With r²SCAN, we obtain for CrRh$_2$Ir$_5$ (I4/mmm) a magnetic moment of 0.12 Bohr magnetons per atom.

With r²SCAN, we obtain for Sr2Zn3Al4Si (P-4m2) a Sr 4d projected DOS at the Fermi level (states/eV per Sr atom) of 0.33, a Zn 3d projected DOS at the Fermi level (states/eV per Zn atom) of 0.010, an Al 3p projected DOS at the Fermi level (states/eV per Al atom) of 0.32 and a Si 3p projected DOS at the Fermi level (states/eV per Si atom) of 0.18.

Calculations on La$_2$ScAlO$_6$ (P2$_1$/c) with r²SCAN yield an energy offset between the first and second valence bands of 0.01 eV.

With r²SCAN, we obtain for MgCu3P2 (C2/m) an imaginary part of the interband dielectric function at 3 eV of 15 and an imaginary part of the interband dielectric function at 5 eV of 8.9.

With r²SCAN, we obtain for Sc$_2$VInN (P4/mmm) a Sc 3d projected DOS at the Fermi level (states/eV per Sc atom) of 0.46, a V 3d projected DOS at the Fermi level (states/eV per V atom) of 0.63, an In 5s projected DOS at the Fermi level (states/eV per In atom) of 0.006, an In 5p projected DOS at the Fermi level (states/eV per In atom) of 0.12 and a N 2p projected DOS at the Fermi level (states/eV per N atom) of 0.036.

With r²SCAN, we obtain for Ag3SiF8 (C222) an unscreened plasma frequency of 0.76 eV, a square root of the mean-square Fermi velocity of 0.93 ×10⁵ m/s, a ρ·λ of 92.9 ×10⁻¹⁶ Ω m², a minimum unscreened plasma frequency of 0.19 eV, a highest plasma frequency ω$_p$ in any direction of 1.08 eV and a ρλ product along the best axis of 60.2 ×10⁻¹⁶ Ω m².

With r²SCAN, we obtain for Rh$_2$InSn (P4/mmm) a N(E$_F$) including spin-orbit coupling of 0.45 per eV per atom.

With r²SCAN, we obtain for Nb$_2$VMo$_3$ (P4/mmm) a ρλ along the worst axis of 8.22 ×10⁻¹⁶ Ω m².

Calculations on Ir$_2$CuInB (P4/mmm) with r²SCAN yield a formation energy from the elements of -0.15 eV per atom.

With r²SCAN, we obtain for Ca$_3$Zn$_4$Sn$_4$ (Immm) a number of electrons in occupied 3d states per Zn atom of 10, a centre of gravity of the occupied Zn 3d states with respect to the Fermi energy of -7.98 eV, a number of electrons in occupied 5s states per Sn atom of 1.7, a centre of gravity of the occupied Sn 5s states with respect to the Fermi energy of -7.83 eV, a number of electrons in occupied 5p states per Sn atom of 4.0 and a centre of gravity of the occupied Sn 5p states with respect to the Fermi energy of -2.71 eV.

Calculations on Ta3Ir4Ga (Pmmm) with r²SCAN yield a ρλ along the worst axis of 33.9 ×10⁻¹⁶ Ω m².

With r2SCAN shifted to the HSE06 gap, we obtain for BeAl$_2$SiN$_4$ (I$\bar{4}$2m) a long-wavelength refractive index of 2.02, an electronic contribution to the dielectric constant of 4.08, a real part of the complex refractive index at 589 nm of 2.05, a Δn(λ → ∞) of 0.002, a birefringence value (Δn) at λ = 589 nm of 0.003 and an Abbe coefficient of 48.

Calculations on Y$_3$IrCu$_2$Al$_3$ (P$\bar{6}$2m) with r²SCAN yield a principal EFG component V$_{zz}$ at the Y site of -2.27 ×10²¹ V/m², a (V$_{xx}$ − V$_{yy}$)/V$_{zz}$ at the Y site of 0.15, a principal EFG component V$_{zz}$ at the Cu site of 2.94 ×10²¹ V/m², a (V$_{xx}$ − V$_{yy}$)/V$_{zz}$ at the Cu site of 0.00, a magnitude of the Cu quadrupole coupling constant of 15.6 MHz and a highest nuclear quadrupole resonance frequency of copper of 7.82 MHz.

With r²SCAN, we obtain for Sr2AlSn (P21/m) an imaginary part of the interband dielectric function at 0.5 eV of 3.4, an imaginary part of the interband dielectric function at 0.75 eV of 7.1, an imaginary part of the interband dielectric function at 1 eV of 8.5, an imaginary part of the interband dielectric function at 1.25 eV of 13, an imaginary part of the interband dielectric function at 1.5 eV of 14 and an imaginary part of the interband dielectric function at 2 eV of 15.

Calculations on MnNi$_{15}$Sb$_4$ (P4/mmm) with r²SCAN yield a formation energy from the elements of -0.11 eV per atom.

Calculations on Gd2AsCl2 (P-3m1) with r2SCAN+rVV10 yield a number of electrons in occupied 4p states per As atom of 3.8, a centre of gravity of the occupied As 4p states with respect to the Fermi energy of -3.29 eV, a number of electrons in occupied 3p states per Cl atom of 5.4 and a centre of gravity of the occupied Cl 3p states with respect to the Fermi energy of -5.85 eV.

Calculations on Hf$_4$NbN$_5$ (I4/m) with r²SCAN yield an imaginary part of the interband dielectric function at 3 eV of 2.8 and an imaginary part of the interband dielectric function at 5 eV of 3.0.

With r2SCAN shifted to the HSE06 gap, we obtain for NaMgBeF$_5$ (C2/c) a long-wavelength refractive index of 1.34, an electronic contribution to the dielectric constant of 1.80, a real part of the complex refractive index at 589 nm of 1.35, a Δn(λ → ∞) of 0.004, a birefringence value (Δn) at λ = 589 nm of 0.004 and an Abbe coefficient of 130.

With r²SCAN, we obtain for Sr2Mg5Zn4 (C2/m) an unscreened free-electron (Drude) plasma energy of 4.33 eV, a smallest eigenvalue of the unscreened plasma frequency tensor of 3.95 eV, a ħω of the lowest plasmon of 10.24 eV, a localized surface plasmon resonance quality factor −ε$_1$/ε$_2$ at 633 nm of 0.95, a solar-weighted absorptance of an optically thick sample of 28 % and a visible transmittance T$_{vis}$ at a film thickness of 10 nm of 31 %.

With r²SCAN, we obtain for Ba$_2$MnPt$_4$Sn$_3$ (P$\bar{4}$m2) a number of electrons in occupied 5p states per Ba atom of 6.0, a centre of gravity of the occupied Ba 5p states with respect to the Fermi energy of -13.41 eV, a number of electrons in occupied 3d states per Mn atom of 5.4, a centre of gravity of the occupied Mn 3d states with respect to the Fermi energy of -3.51 eV, a number of electrons in occupied 5d states per Pt atom of 9.2 and a centre of gravity of the occupied Pt 5d states with respect to the Fermi energy of -3.22 eV.

Calculations on Sr$_4$Mg$_3$Al$_5$ (P6$_3$/mmc) with r²SCAN yield a density of states at the Fermi level of 0.42 per eV per atom.

Calculations on Y$_2$NiAg (Amm2) with r²SCAN yield an imaginary part of the interband dielectric function at 3 eV of 8.9 and an imaginary part of the interband dielectric function at 5 eV of 4.5.

With r2SCAN+U, we obtain for CaLaFeSnO6 (Pc) a number of electrons in occupied 5s states per Sn atom of 0.6, a mean energy of the filled tin 5s states measured from the valence band edge of -6.65 eV, a number of electrons in occupied 5p states per Sn atom of 0.9, a mean energy of the filled tin 5p states measured from the valence band edge of -3.92 eV, a number of electrons in occupied 2p states per O atom of 5.1 and a mean energy of the filled oxygen 2p states measured from the valence band edge of -2.14 eV.

With r²SCAN, we obtain for Ti$_2$Ta$_4$W$_3$ (P$\bar{3}$m1) a ρλ along the worst axis of 10.9 ×10⁻¹⁶ Ω m².

Calculations on Y$_2$MgIrO$_6$ (R3) with r2SCAN shifted to the HSE06 gap yield a n$_o$(589 nm) of 2.00 and a refractive index along the c axis at 589 nm of 1.80.

With r²SCAN, we obtain for Zr$_5$C$_4$N (R$\bar{3}$m) an imaginary part of the interband dielectric function at 3 eV of 10 and an imaginary part of the interband dielectric function at 5 eV of 10.

Calculations on PbAl$_2$I$_2$Br$_6$ (C2/m) with r2SCAN+rVV10 yield a C$_{46}$ of -2.4 GPa.

Calculations on W$_2$AlSi$_3$ (P4mm) with r²SCAN yield a real part of the dielectric function at 633 nm of 15 and a dielectric loss factor ε″ at 633 nm wavelength of 8.9.

With r²SCAN, we obtain for ZnAl$_7$ (Fm$\bar{3}$m) an unscreened plasma frequency of 10.09 eV, a square root of the mean-square Fermi velocity of 14.3 ×10⁵ m/s and a ρ·λ of 7.28 ×10⁻¹⁶ Ω m².

With r²SCAN, we obtain for Pu$_3$Si$_2$ (P2$_1$/c) an average volume of plutonium atoms by Bader partitioning of 23.9 Å^3 and an average volume of silicon atoms by Bader partitioning of 22.9 Å^3.

With r2SCAN+rVV10, we obtain for CdZnSn$_2$Sb$_4$ (I$\bar{4}$) a shear modulus of 23.1 GPa, a Young's modulus of elasticity of 59.6 GPa, a Poisson ratio (ν) of 0.29, a density of 5.73 g/cc, a bulk modulus of 47.3 GPa and an elastic anisotropy (universal index) of 0.62.

Calculations on CrB-type nickel monoboride with r²SCAN yield a volume-normalised absorption cross-section of a small spherical particle in water over 400–700 nm of 16 μm²/μm³ and a volume-normalised absorption cross-section of a small spherical particle in water over 700–1350 nm of 7.5 μm²/μm³.